{"formula": "zinc-blende ZnSe", "sg": "F-43m", "case": "on the r2SCAN structure", "xc": "HLE17", "calculated Eg (direct) [eV]": 2.20, "observed": "band gap 2.8 eV (0 K)"}
{"formula": "PbF2", "sg": "Fm-3m", "case": "on the r2SCAN+D4 structure", "xc": "r²SCAN", "high-frequency dielectric constant ε∞": 3.16, "observed": "electronic permittivity 2.9 (fluorite, approximate value)"}